Ba2CaYTe4 [P2/m], neutral Ca-on-Y antisite, 32-atom cell, from the pure elements by r2SCAN+SOC (remark: doubtful: it includes the strain energy of another functional's geometry) => ΔEf -0.7 eV
tetragonal ordered BaMg0.75Zn0.25 [P4/mmm, no. 123], neutral Zn-on-Mg antisite (next to 8 Ba and 6 Mg), 32-atom cell, from the pure elements by r2SCAN+SOC (remark: doubtful: it includes the strain energy of another functional's geometry) => ΔEf -0.1 eV
trigonal AlAsGa5Sb5 [P3m1, no. 156], neutral Sb vacancy defect (site 4 of 5), 36-atom cell, from the pure elements by DFT (r2SCAN) (remark: doubtful) => ΔEf 3.7 eV
tetragonal N4V3W3 [P4mm, no. 99], neutral N vacancy defect (site 3 of 4), 40-atom cell, from the pure elements by hybrid DFT (HSE06) (remark: doubtful: it includes the strain energy of another functional's geometry) => ΔEf 0.4 eV
tetragonal FSbSrZn [P4/nmm, no. 129], neutral F vacancy defect, 32-atom cell, from the pure elements by r2SCAN+D3(BJ)-ATM => ΔEf 6.6 eV
monoclinic La3Pt8Zn [Cm, no. 8], neutral Pt vacancy defect (site 3 of 4), 36-atom cell, from the pure elements by PET-OMAD-S (machine-learned potential) => ΔEf 2.0 eV
Ti5Ge2Si [Fmmm], neutral Ti vacancy (14-fold site), 32-atom cell, from the pure elements by DFT (r2SCAN) => ΔEf 2.4 eV
rhombohedral Cl6MnNa2Pb [R3, no. 146], neutral Mn-on-Cl antisite (site 2 of 2), 30-atom cell, from the pure elements by DFT (PBEsol) => ΔEf 5.6 eV